At the r2SCAN ΔSCF on r2SCAN+rVV10 geometries level, an O atom (in CH3Cl3MoO; bonded to C and Mo) of the adsorbed product of the step O-MoCl4* + MeOH → O-MoCl3(OMe)* + HCl (earlier: MoCl5 binds at O-H and loses Cl as HCl) on low-cristobalite SiO2 (101) facet terminated by single silanols at 4.9/nm² (adsorbate coverage of 0.61 per nm²) (remark: its lab check passed, but had no case like this; the product may have lower forms) shows an O 1s core-level binding energy (CLBE, from the surface's pre-adsorption vacuum level, aligned to one measured peak) of 538.13 eV, a ΔBE(O 1s) vs. the substrate peak of 0.16 eV, an O 1s XPS shift due to initial-state effects, measured from the substrate's own peak of 1.57 eV and a final-state contribution to the O 1s core-level shift relative to the substrate peak of -1.41 eV. According to HSE06 ΔSCF on r2SCAN+rVV10 geometries, a surface O atom (bonded to H, and to Si of the adsorbate; donating an H bond to O; 0.9 Å below the adsorbate-free surface's top heavy atom) beside reacted SiCl2 (turned into Cl2HOSi (with OH from the slab, on Al)) on amorphous Al2O3 with a surface OH density of 7.2 nm⁻² (adsorbate coverage of 0.90 per nm²) (remark: its lab check passed, but had no case like this; one small patch, and a learned potential made the glass; the surface is metastable, as it has a lower form; other products may be lower) has an O 1s core-level binding energy (CLBE, from the surface's pre-adsorption vacuum level, aligned to one measured peak) of 536.97 eV and a ΔBE(O 1s) vs. the substrate peak of 0.98 eV.